First-principles data

amorphous In-Ga-Zn oxide (In:Ga:Zn = 3:1:2), O atom (neighbours Zn at 2.00 Å (which has 4 O), Zn at 2.00 Å (4 O), Ga at 2.09 Å (5 O), In at 2.16 Å (6 O)), defect-free, quenched sample 1, 1 eV broadening, energy scale calibrated to ZnO's measured peak by LAK with a full core hole on r2SCAN geometries (remark: such values missed their lab check; a learned potential made the glass) => photon energy at which the O K-edge absorption cross section first reaches 0.25 Mb 531.42 eV, E_centroid (O K-edge XAS, 528–548 eV) 538.59 eV, O K-edge NEXAFS peak position (1st of 4) 533.8 eV, energy of the 2nd of 4 peaks in the O K-edge XANES 536.7 eV, energy of the 3rd of 4 peaks in the O K-edge XAS spectrum 539.5 eV, O K-edge NEXAFS peak position (4th of 4) 541.8 eV
CH3CH2CH2CH3* dissociation to CH3CH2CH2CH2* + H* at the (0001) surface of ruthenium by optB88-vdW//rev-vdW-DF2 (remark: the same calculation in rev-vdW-DF2 missed its lab check) => Ea from the adsorbed reactant 0.76 eV, TS energy vs. gas-phase reactant 0.15 eV
single Mg atom adsorbed on the distorted bare (100) surface of cubic TaN, unreacted on the surface by PBEsol (remark: the same calculation in r2SCAN+rVV10 missed its lab check; a soft, vacancy-free slab, unlike the real crystal) => energy required to remove the adatom from the surface to vacuum as a free atom 1.24 eV
an antiparallel bilayer of WSi2N4 on MoSi2N4 in AbBcBbA AcCbCcA stacking, sites lettered from the bottom, anions in capitals, strained to a common lattice by LDA (remark: not checked against measurements) => energy relative to AbBcBbA BaAcAaB stacking 61.18 meV per unit cell, perpendicular distance between facing atomic planes of neighbouring layers 3.596 Å, ΔV (top vacuum − bottom vacuum) 1.5 mV
[Pt(NH3)2(OH)(H2O)]+ in water, square-planar geometry, singlet state by ωB97M-V/SMD//B3LYP-D4 with no outer waters => intrinsic atomic orbital (IAO) charge of the Pt atom 0.81 e, average intrinsic atomic orbital (IAO) charge per ammonia ligand 0.31 e, IAO-derived charge of the aquo ligand 0.19 e, IAO partial charge of the OH ligand -0.63 e, partial charge on the most positive H atom from intrinsic atomic orbital analysis 0.448 e
adlayer of MoCp on Mo/N-terminated β-Mo2N(001), 1.08 nm² of surface per periodic cell by RPBE//rev-vdW-DF2 (remark: not checked against measurements) => average formation energy per adsorbate at a coverage of 0.9 nm⁻², relative to bulk Mo and gas-phase CH4 and H2 6.38 eV, average formation energy per adsorbate at a coverage of 2.8 nm⁻², relative to bulk Mo and gas-phase CH4 and H2 6.51 eV, average formation energy per adsorbate at a coverage of 3.7 nm⁻², relative to bulk Mo and gas-phase CH4 and H2 6.84 eV, average formation energy per adsorbate at a coverage of 4.6 nm⁻², relative to bulk Mo and gas-phase CH4 and H2 7.31 eV
CaAuIn2 intermetallic (Cmcm, orthorhombic), DFT-r2SCAN optimised structure, a0 < c0 < b0 by HSE06 + Boltzmann transport with a constant mean free path (remark: the same calculation in r2SCAN missed its lab check) => Hall carrier concentration nH at 295 K (from the magnitude of the mean RH) 6.97 ×10²² cm⁻³, 295 K Hall mobility per nm of MFP 0.441 cm² V⁻¹ s⁻¹
surface reaction Al(N(CH3)2)2F(ads) → Al(N(CH3)2)F(ads) + N(CH3)2(ads) on IrAl(110) with mixed Al/Ir termination by r2SCAN+rVV10//rev-vdW-DF2 (remark: this method puts whole depositions too far uphill) => ΔrE for separately adsorbed species 0.06 eV
reactant complex (RC) for AlCl3 + (CH3)3CNH2 → Al((CH3)3CNH)Cl2 + HCl (protolysis, gas phase), spin-zero state by r2SCAN-D4//ωB97X-D3(BJ) (remark: not checked against measurements) => H − H(separated reactants) at 298 K -173.2 kJ/mol
baddeleyite-type HfO2, Ir interstitial defect, M_tot = 1 μ_B at q = +2, M_tot = 0 μ_B at q = +1 by HSE06 (remark: the host also self-traps holes; from an extrapolated curve; such barriers missed their lab check, and real ones can be far lower) => classical hole-capture energy barrier from the crossing of the configuration-coordinate curves, initial charge +1 0.61 eV
the gas-phase dissociative electron attachment e⁻ + Ru(EtCp)(CO) → Ru(CO)⁻ + EtCp by B2GP-PLYP-D3(BJ)//ωB97X-D3(BJ) (remark: not checked against measurements; spin-contaminated) => minimum energy thermochemically required for the reaction at 0 K 2.74 eV
4H-SiC (P63mc), vacancy of Si, in its lowest form at each charge by DD-r2SCAN (remark: its two charges lie on unlike sites or axes; not checked against measurements) => double acceptor level (-/2-) above Ev 2.60 eV, dε(-1/-2)/dP, referenced to the VBM 7 meV/GPa, ∂(E_CBM − ε(-1/-2))/∂P -4 meV/GPa
bixbyite In2O3 (Ia-3, cubic), Ni-for-In substitution, most stable geometry for each charge state by HSE06 (remark: not checked against measurements) => relaxation volume at charge +1, Fermi level at the top of the valence band -12.6 Å³, relaxation volume ΔV_rel of the +1 charge state, Fermi energy at the conduction band edge -6.6 Å³, formation energy shift per percent of tensile biaxial (001) strain, q = +1, at EF = EV 137 meV/%, minimum ∂E_form/∂ε over orientations, uniaxial tension along [110] with lateral relaxation, charge state +1, Fermi level at Ev 28 meV/%, max. dE_f/dε over orientations (uniaxial stress ∥ [110], tensile ε > 0, q = +1, EF = E_VBM) 65 meV/%
Cu6 supported on Si(100)-2×1 saturated with OH and H (one of each per dimer, all OH on the same side of the row), most stable horizontal arrangement by r2SCAN+rVV10 (remark: an atom lies within the surface; the flat form isn't level) => shortest Cu-Cu distance in the cluster 2.26 Å, d_min to surface H 1.66 Å, qB(cluster) -0.39 e, net Hirshfeld spin moment of the cluster 0.0 μ_B, cluster adhesion energy referenced to the unrelaxed gas-phase cluster in its supported shape (positive means bound) 6.59 eV
ZnInGaO4 (R3m), Nb on Zn's site, ordered model, charge +3 by HSE06 (remark: its small supercell probably lowers the symmetry) => smallest eigenvalue of the on-site force-constant matrix of Nb 35.8 eV/Å², middle eigenvalue of the on-site force-constant matrix of Nb 47.4 eV/Å², largest eigenvalue of the on-site force-constant matrix of Nb 47.5 eV/Å²
isolated slab with 5 metal-atom layers built from bulk P21/c Hf0.5Zr0.5O2 in the (-111) orientation, layered Hf/Zr ordering, 1 adsorbed NH3 per face, 44 Å² surface cell by one-shot HSE06 on r2SCAN+rVV10 orbitals and geometries (remark: this method missed its lab check; sensitive to the arrangement of H; the k-mesh can miss a band edge) => bulk-referenced ionization potential (average of the two surfaces) 6.41 eV